Computed values

Compound	Symmetry	Case	Method	Remark	Result
In2B5N4As3	Cm	-	r2SCAN+SOC	-	density of states within about 0.4 eV of the Fermi energy 0.167 states/eV per atom
ordered Au2Te0.5Se0.5	#99	-	r2SCAN+D3(BJ)	-	enthalpy of formation 0.03 eV atom⁻¹
LaIrSn3	#107	-	vdW-DF-C09	-	enthalpy of formation -0.54 eV atom⁻¹
K3AlP2	#72	-	PET-OMAD-S (machine-learned potential)	-	B_0 21 GPa
Nb2PtS4Se2	#156	-	rVV10	without LO-TO splitting	highest Γ-point phonon frequency 358 cm⁻¹
MgCd2Zn3Se6	P3m1	-	mBJ	-	calculated E_g^dir 2.249 eV
Ir3Au	#166	-	MACE-MPA-0 (machine-learned potential)	-	stiffness matrix element C44 56.72 GPa; Poisson's ratio (Voigt–Reuss–Hill average) 0.344; polycrystalline P-wave velocity 4.421 km/s; speed of sound (shear waves, polycrystal) 2.158 km/s; Θ_D (elastic) 292.1 K
Ba2Li3Ge	#166	at the lattice parameters of Ba2Mg3Ge	HSE06	-	density of states within about 0.2 eV of the Fermi energy 0.981 states/eV per atom